{"compound": "SnSiGe₂", "space_group": "P4̄m2, tetragonal", "system": "uniaxial ε_[100] = -3%, ε⊥ = 0", "method": "PET-MAD-S 1.6 (machine-learned potential)", "elastic strain energy [meV/atom]": 8.382, "uniaxial stress σ (positive in tension) [GPa]": -3.681}
{"compound": "W₂TaGe₃Si₃", "space_group": "I4mm, tetragonal", "method": "PET-OMat-S (machine-learned potential)", "elastic stiffness constant C44 [GPa]": 146.9, "VRH Poisson's ratio": 0.199, "longitudinal sound speed in the polycrystalline material [km s⁻¹]": 5.833, "transverse elastic wave velocity in the polycrystal [km s⁻¹]": 3.577, "Debye temperature from elastic constants [K]": 478.2}